DFT results

crystal, system, theory, remark, result
W(110) (clean surface), "bis(cyclopentadienyl)dihydridomolybdenum adsorbed on a full inhibitor layer of acetylacetone (enol) (bound by Hacac → C5H7O2* + ½ H2; 2.7 per nm²), surface cell area 1.48 nm²", transition-state theory on rev-vdW-DF2//r2SCAN+rVV10, not checked against measurements; with estimated vibrations, common logarithm of k_des in s⁻¹ for the molecularly adsorbed species leaving intact at 150 °C 12.7
anatase TiO2, "copper on the titanium site, most favourable atomic arrangement for each defect charge", hybrid DFT (HSE06), an unsure charge correction; the supercell may bias an open shell's anisotropy; not checked against measurements, "formation energy change ΔE_form at the VBM for defect charge -1 and a +1.5% hydrostatic change in cell volume 9 meV; ΔE_form (+2% biaxial strain, (001) plane, q = -1, EF at VBM) -126 meV; ΔEf (q = -1, EF = E_VBM) at +1% strain under uniaxial stress along [100] -24 meV"
SeBr2⁺ formation from gas-phase SeBr3 (e⁻ + SeBr3 → SeBr2⁺ + Br + 2e⁻), -, ωB97M-V//ωB97X-D3(BJ), not checked against measurements, thermochemical threshold Eth(0 K) 9.50 eV
amorphous InGaZnO4, "H atom (neighbours Zn at 1.62 Å (which has 3 O), Zn at 1.75 Å (4 O); nearest O at 2.34 and 2.60 Å) at interstitial H (charge -1; as H on metal; nearest metals Zn at 1.6 Å, Zn at 1.8 Å, Ga at 2.6 Å, Zn at 2.7 Å and In at 3.2 Å)", HSE06 on r2SCAN geometries, "such values missed their lab check, which had only other elements; a learned potential made the glass; usually not the lowest form at this charge", C_Q(²H) 0.067 MHz; ηQ 0.36
"initially bare Mo(110), after adsorbing 21.5 H per nm²", 0.84 nm² cell, r2SCAN+rVV10, this method missed its lab check on level shifts, Φ 4.97 eV; shift in work function (ΔΦ) caused by the surface modification 0.31 eV
the gas-phase reaction BHBr2 → BBr + HBr, -, r2SCAN+rVV10//ωB97M-V, the same calculation in ωB97M-V missed its lab check on main-group barriers; the saddle lies below the separated products, single-step activation enthalpy at 298 K 314.8 kJ/mol
polar orthorhombic (Pca21) HfO2 with Ba on 3.12% of the cation sites and compensating vacancies on 1.56% of the O sites, "(111) film at +3% biaxial strain, one quasi-random Hf31BaO63 cell", r2SCAN+rVV10, -, mean Bader charge on Ba atoms 1.54 e; mean Bader charge on Hf atoms 2.73 e; mean Bader charge on O atoms -1.37 e
SrF2(111), "top Sr atom (originally bonded to 7 F) carrying 1 acac (the surface has 1 F fewer), 1.29 nm² cell", r2SCAN+rVV10, -, Bader partial charge on the strontium atom 1.73 e; total Bader charge of the ligands -0.86 e; outward relaxation of the Sr atom 0.09 angstrom; smallest bond length linking the strontium atom to the surface 2.43 angstrom; number of surface atoms still bonded to the Sr atom 6
amorphous In-Ga-Zn oxide (In:Ga:Zn = 2:1:1), "O atom (bonded to 3 In; 2.84 Å from the defect) at interstitial H (charge -1; as H on metal; nearest metals Ga at 1.5 Å, In at 2.3 Å, In at 2.9 Å, In at 3.1 Å and In at 3.3 Å)", DFT (r2SCAN), such values missed their lab check; a learned potential made the glass; usually not the lowest form at this charge; includes a lasting rearrangement of the glass, ¹⁷O QCC (C_Q) 5.63 MHz; ηQ 0.11
an adatom of H on free-standing monolayer 1T-ZrSe2, -, hybrid DFT (HSE06), depends on the cell's size; the same atoms are lower as another defect; a charge is only barely stable; such values missed their lab check, (0/-) thermodynamic transition level above the valence band edge 1.11 eV; (0/-) thermodynamic transition level below the conduction band edge 0.09 eV; vacuum-aligned ε(0/-1) -5.07 eV
reaction 3 MoBr4(g) + 7 SiHCl3(g) + H2(g) → Mo3Si(s) + 6 SiBr2Cl2(g) + 9 HCl(g), -, r2SCAN+rVV10//rev-vdW-DF2, "this method missed its lab check, putting depositions too far uphill", reaction energy without zero-point or thermal corrections 0.59 eV; Gibbs free energy of reaction at 200 °C and 1 bar partial pressure of each gas -1.54 eV; Gibbs free energy of reaction at 300 °C and 1 bar partial pressure of each gas -1.97 eV; Gibbs free energy of reaction at 400 °C and 1 bar partial pressure of each gas -2.39 eV
CH2NH2(ads) → CH2NH(ads) + H(ads) on the Co(0001) surface, -, rev-vdW-DF2, this method missed its lab check, transition-state energy relative to the adsorbed reactant 1.04 eV
otherwise H-covered GaN(0001), "reaction NH2* + H* → NH3(g) (recombinative desorption) at two neighbouring top atoms (B-NH2 and Ga-H), H on three top atoms in four, 1.05 nm² cell", transition-state theory on ωB97M-V//r2SCAN+rVV10, r2SCAN+rVV10 missed its lab check on barriers; the products lie above the transition state; the reference surface relaxed to a lower form, log10(k/s⁻¹) at 700 °C 4.2; log10(k/s⁻¹) at 900 °C 5.7; log10(k/s⁻¹) at 1100 °C 6.7
Ni_Ru defect 4.6 Å below the Ru(10-10) surface, -, r2SCAN+rVV10 on rescaled rev-vdW-DF2 geometries, the same calculation in rev-vdW-DF2 missed its lab check on pure metals, "substitutional incorporation energy of Ni from its ferromagnetic elemental solid, with the displaced Ru placed in solid Ru 0.39 eV"
gaseous PtOF, name: fluorooxoplatinum, ωB97M-V//ωB97X-D3(BJ), not checked against measurements, vertical detachment energy (VDE) of the anion 3.56 eV
a-InGaZnO (In:Ga:Zn = 10:1:1), "O atom (bonded to 4 In; 2.69 Å from the defect) at an O vacancy holding one H (charge +1; as H on metal; the missing O was bonded to 4 In; nearest metals In at 2.1 Å, In at 2.2 Å, In at 2.3 Å, In at 2.6 Å and In at 3.5 Å)", LAK on r2SCAN geometries, such values missed their lab check; a learned potential made the glass, ¹⁷O QCC (C_Q) 2.23 MHz